## Hg2MoO4 (P2/c)
r2SCAN results
density: 6.88 g/cm³
cohesive energy: 3.91 eV/atom

## TaNb4Sb2Te2 (C2/m, No. 12)
r2SCAN+rVV10 results
density: 9.01 g/cm³
energy above competing phases: 10 meV/atom
cohesive energy: 5.48 eV/atom
states at Fermi level: 0.51 per eV per atom

## ordered Ba0.5Ca0.5Ni2P2 (P4/mmm, No. 123)
r2SCAN results
density: 5.47 g/cm³
energy above competing phases: 7 meV/atom
cohesive energy: 4.53 eV/atom
states at Fermi level: 0.56 per eV per atom

## AgPtTe3 (R3m, No. 160)
optB86b-vdW results
density: 8.53 g/cm³
energy above competing phases: 75 meV/atom
states at Fermi level: 0.40 per eV per atom

## niobium phosphide (Fm-3m, No. 225)
r2SCAN+rVV10 results
density: 6.37 g/cm³
cohesive energy: 5.88 eV/atom
states at Fermi level: 0.69 per eV per atom
experiment: NbP (β-NbP): density 6.48 g/cm³

## hafnium indium carbide MAX phase
r2SCAN results
density: 11.42 g/cm³
energy above competing phases: -36 meV/atom
cohesive energy: 6.50 eV/atom
states at Fermi level: 0.23 per eV per atom
experiment: density 11.57 g/cm³ (theoretical density from lattice parameters)

## LiFeSe2 (I-42d, No. 122)
r2SCAN results
density: 3.98 g/cm³
cohesive energy: 3.62 eV/atom

## SrMnSbF (P4/nmm, No. 129)
r2SCAN results
density: 5.32 g/cm³
energy above competing phases: -44 meV/atom
cohesive energy: 4.17 eV/atom

## PdBe4Zn (R3m, No. 160)
r2SCAN results
density: 5.72 g/cm³
energy above competing phases: 134 meV/atom
cohesive energy: 3.65 eV/atom
states at Fermi level: 0.17 per eV per atom

## silver sulfide (Cmcm, No. 63)
r2SCAN+rVV10 results
density: 7.09 g/cm³
energy above competing phases: -46 meV/atom
cohesive energy: 3.25 eV/atom
experiment: Ag2S (P21/c): cohesive energy 3.03 eV per atom (heats of formation); Ag2S (acanthite/argentite): density 7.248 g/cm³

## YBO3 (R-3c)
r2SCAN results
density: 4.13 g/cm³
energy above competing phases: 32 meV/atom
cohesive energy: 7.11 eV/atom

## BeCH4Cl2 (Ama2)
r2SCAN+D3 results
density: 1.42 g/cm³
energy above competing phases: 10 meV/atom

## RbCd(NO2)3 (R3)
r2SCAN results
density: 3.62 g/cm³
energy above competing phases: 98 meV/atom
cohesive energy: 3.73 eV/atom

## Sc3Zr2Bi3 (P63/mcm, No. 193)
PBE results
density: 8.01 g/cm³
energy above competing phases: -13 meV/atom
cohesive energy: 4.57 eV/atom
states at Fermi level: 0.57 per eV per atom

## KHg2InO4 (C2/m, No. 12)
r2SCAN results
density: 7.01 g/cm³
energy above competing phases: 21 meV/atom
cohesive energy: 3.03 eV/atom

## CaBi (P63/mmc, No. 194)
r2SCAN results
density: 5.95 g/cm³
cohesive energy: 3.12 eV/atom
states at Fermi level: 0.259 per eV per atom